Formula & Symmetry & Case & Theory & Se off-site displacement Δr [angstrom] \\
\hline
monoclinic hafnium oxide & P2$_{1}$/c & Se dopant on an O site, threefold-coordinated O site, neutral, Se relaxed away from the lattice site & r²SCAN & 0.80 \\
β-gallium oxide & C2/m & Se dopant on an O site, off-site Se on a threefold O site with two octahedral Ga neighbors, q = +2 & r²SCAN & 0.65 \\